{"formula": "orthorhombic Ni2Mn3O8", "sg": "#31", "xc": "r2SCAN+U", "electron effective mass along [100] [m_0]": 1.2, "effective electron mass in the c direction [m_0]": 1.3, "effective mass of electrons along the crystallographic b axis [m_0]": 3.1}
{"formula": "WSe2", "sg": "P-6m2", "xc": "r2SCAN+rVV10", "me* in the ab plane [m_0]": 0.64, "effective electron mass in the c direction [m_0]": 0.60}
{"formula": "Rb2PtF6", "sg": "P-3m1", "xc": "r2SCAN meta-GGA", "me* in the ab plane [m_0]": 3.8}
{"formula": "trigonal Ra3PoSe2", "sg": "#164", "xc": "r2SCAN+rVV10", "me* in the ab plane [m_0]": 0.42, "effective electron mass in the c direction [m_0]": 0.44}
{"formula": "orthorhombic AuV2O6", "sg": "#72", "xc": "r2SCAN+U", "effective electron mass in the c direction [m_0]": 3.2, "effective mass of electrons along the crystallographic b axis [m_0]": 6.4, "electron effective mass along [100] [m_0]": 21}
{"formula": "triclinic Rb5PuO4", "sg": "#2", "xc": "r2SCAN+rVV10", "electron effective mass perpendicular to the ab plane [m_0]": 0.24, "electron effective mass along [100] [m_0]": 0.75, "effective mass of electrons along the crystallographic b axis [m_0]": 0.87}
{"formula": "Li7N2At", "sg": "R3m", "xc": "r2SCAN meta-GGA", "me* in the ab plane [m_0]": 0.29, "effective electron mass in the c direction [m_0]": 0.25}
{"formula": "rhombohedral Cs6NpO6", "sg": "#148", "xc": "r2SCAN meta-GGA", "me* in the ab plane [m_0]": 1.9, "effective electron mass in the c direction [m_0]": 1.2}
{"formula": "triclinic LiH4IO6·H2O", "sg": "#2", "xc": "r2SCAN+rVV10", "conduction-band effective mass 19° off the ac-plane normal [m_0]": 0.71, "electron effective mass along an axis tilted 14 degrees from [10−1] [m_0]": 0.85, "electron effective mass along an axis tilted 26 degrees from [1−10] [m_0]": 0.99}
{"formula": "Ba2ScF8", "sg": "C2/m", "xc": "r2SCAN meta-GGA", "effective electron mass in the c direction [m_0]": 2.1, "effective mass of electrons along the crystallographic b axis [m_0]": 32}
{"formula": "tetragonal Rb2CdSnO4", "sg": "#82", "xc": "r2SCAN meta-GGA", "me* in the ab plane [m_0]": 0.39, "effective electron mass in the c direction [m_0]": 0.37}
{"formula": "monoclinic C5H8N10", "sg": "#4", "xc": "r2SCAN+rVV10", "electron effective mass along [100] [m_0]": 7.0, "effective mass of electrons along the crystallographic b axis [m_0]": 44}
{"formula": "Mg(OH)F", "sg": "P212121", "xc": "r2SCAN meta-GGA", "effective electron mass in the c direction [m_0]": 0.47, "effective mass of electrons along the crystallographic b axis [m_0]": 0.48, "electron effective mass along [100] [m_0]": 0.49}
{"formula": "orthorhombic SrCu2S2", "sg": "#62", "xc": "r2SCAN meta-GGA", "effective mass of electrons along the crystallographic b axis [m_0]": 0.22, "effective electron mass in the c direction [m_0]": 0.32, "electron effective mass along [100] [m_0]": 0.44}
{"formula": "triclinic Na3Fe(NH3)(CN)5·7H2O", "sg": "#2", "xc": "r2SCAN+rVV10", "electron effective mass along [100] [m_0]": 2.4}
{"formula": "tetragonal Ba2ScMoO6", "sg": "#136", "xc": "r2SCAN+U", "me* in the ab plane [m_0]": 0.56, "effective electron mass in the c direction [m_0]": 12}
{"formula": "tetragonal Li2LaPrO2Te2", "sg": "#99", "xc": "r2SCAN meta-GGA", "me* in the ab plane [m_0]": 2.3, "effective electron mass in the c direction [m_0]": 0.58}
{"formula": "orthorhombic Rb2WBr5Cl", "sg": "#42", "xc": "r2SCAN+U+rVV10", "electron effective mass along [100] [m_0]": 0.97, "effective electron mass in the c direction [m_0]": 1.0}
{"formula": "Cs4SrMg3F12", "sg": "R-3m", "xc": "r2SCAN meta-GGA", "me* in the ab plane [m_0]": 0.48, "effective electron mass in the c direction [m_0]": 0.44}
{"formula": "rhombohedral BaGa2Br6", "sg": "#146", "xc": "r2SCAN+rVV10", "me* in the ab plane [m_0]": 1.0, "effective electron mass in the c direction [m_0]": 3.1}
{"formula": "monoclinic TlAuTc2O8", "sg": "#12", "xc": "r2SCAN+rVV10", "effective mass of electrons along the crystallographic b axis [m_0]": 1.4, "electron m* at 8° relative to the a axis [m_0]": 4.0, "electron effective mass me* at 8° from the (001) normal [m_0]": 30}
{"formula": "orthorhombic NaGe3AsP2", "sg": "#26", "xc": "r2SCAN meta-GGA", "effective electron mass in the c direction [m_0]": 0.37, "electron effective mass along [100] [m_0]": 0.48, "effective mass of electrons along the crystallographic b axis [m_0]": 0.54}
{"formula": "monoclinic Na3Tl2NiO6", "sg": "#12", "xc": "r2SCAN+U", "electron m* at 7° relative to the a axis [m_0]": 3.7, "effective mass of electrons along the crystallographic b axis [m_0]": 8.8, "electron effective mass me* at 7° from the (001) normal [m_0]": 10}
{"formula": "triclinic NaPuSn2Br8", "sg": "#2", "xc": "r2SCAN+rVV10", "me* along [1−10] [m_0]": 4.1, "electron effective mass along an axis tilted 3 degrees from [110] [m_0]": 45}